DFT results

Crystal & Space group & Method & Result \\
\hline
CaIrZn4 & Pmma & r²SCAN & average atomic basin volume of calcium from Bader analysis 14.2 Å³; average atomic basin volume of iridium from Bader analysis 23.4 Å³; average atomic basin volume of zinc from Bader analysis 17.8 Å³ \\
Ca5P3H & P63/mcm & r²SCAN & average atomic basin volume of calcium from Bader analysis 14.1 Å³; average atomic basin volume of phosphorus from Bader analysis 36.3 Å³; average atomic basin volume of hydrogen from Bader analysis 13.5 Å³ \\
K2CaMgSb2 & P-4m2 & r2SCAN+rVV10 & average atomic basin volume of potassium from Bader analysis 25.4 Å³; average atomic basin volume of calcium from Bader analysis 15.4 Å³; average atomic basin volume of magnesium from Bader analysis 9.4 Å³; average atomic basin volume of antimony from Bader analysis 66.1 Å³ \\
Ba3PdBi & P21/m & r2SCAN+rVV10 & average atomic basin volume of barium from Bader analysis 35.6 Å³; average atomic basin volume of palladium from Bader analysis 42.9 Å³; average atomic basin volume of bismuth from Bader analysis 60.4 Å³ \\
La3Mg2Rh3 & P63/mcm & r²SCAN & average atomic basin volume of lanthanum from Bader analysis 24.6 Å³; average atomic basin volume of magnesium from Bader analysis 7.1 Å³; average atomic basin volume of rhodium from Bader analysis 30.9 Å³ \\
Sr$_{2}$PdCu$_{3}$Sn$_{4}$ & P$\bar{4}$m2, #115 & r²SCAN & average atomic basin volume of strontium from Bader analysis 19.5 Å³; average atomic basin volume of palladium from Bader analysis 23.1 Å³; average atomic basin volume of copper from Bader analysis 18.6 Å³; average atomic basin volume of tin from Bader analysis 26.6 Å³ \\
Sc5IrBi2 & Pnma & r²SCAN & average atomic basin volume of scandium from Bader analysis 13.4 Å³; average atomic basin volume of iridium from Bader analysis 39.0 Å³; average atomic basin volume of bismuth from Bader analysis 40.6 Å³ \\
Ba3Pd2Zn3 & Cmcm & r²SCAN & average atomic basin volume of barium from Bader analysis 30.1 Å³; average atomic basin volume of palladium from Bader analysis 27.5 Å³; average atomic basin volume of zinc from Bader analysis 25.2 Å³ \\
YCoC$_{2}$ & Cmcm, #63 & r²SCAN & average atomic basin volume of yttrium from Bader analysis 13.5 Å³; average atomic basin volume of cobalt from Bader analysis 11.7 Å³; average atomic basin volume of carbon from Bader analysis 10.3 Å³ \\
LaAu2Sn2 & P4/nmm & r²SCAN & average atomic basin volume of lanthanum from Bader analysis 24.6 Å³; average atomic basin volume of gold from Bader analysis 26.3 Å³; average atomic basin volume of tin from Bader analysis 22.7 Å³ \\
TiAl2Ge & I4/mmm & r²SCAN & average atomic basin volume of titanium from Bader analysis 11.4 Å³; average atomic basin volume of aluminum from Bader analysis 14.6 Å³; average atomic basin volume of germanium from Bader analysis 21.4 Å³ \\
SrAgFe$_{2}$Cl$_{8}$ & C2/m, #12 & r2SCAN+U+rVV10 & average atomic basin volume of silver from Bader analysis 19.2 Å³; average atomic basin volume of strontium from Bader analysis 19.4 Å³; average atomic basin volume of iron from Bader analysis 12.6 Å³; average atomic basin volume of chlorine from Bader analysis 32.3 Å³ \\
Ba$_{5}$Rh$_{2}$Ag & I4/mcm, #140 & r²SCAN & average atomic basin volume of barium from Bader analysis 33.3 Å³; average atomic basin volume of rhodium from Bader analysis 34.2 Å³; average atomic basin volume of silver from Bader analysis 48.1 Å³ \\
La4Pd12Au & Im-3m & r²SCAN & average atomic basin volume of lanthanum from Bader analysis 19.6 Å³; average atomic basin volume of palladium from Bader analysis 18.8 Å³; average atomic basin volume of gold from Bader analysis 21.0 Å³ \\
MnCo$_{2}$Zn & P4/mmm, #123 & r²SCAN & average atomic basin volume of manganese from Bader analysis 10.4 Å³; average atomic basin volume of cobalt from Bader analysis 12.2 Å³; average atomic basin volume of zinc from Bader analysis 11.5 Å³ \\
YSc$_{2}$Ga$_{4}$ & Immm, #71 & r²SCAN & average atomic basin volume of yttrium from Bader analysis 16.6 Å³; average atomic basin volume of scandium from Bader analysis 12.9 Å³; average atomic basin volume of gallium from Bader analysis 25.1 Å³ \\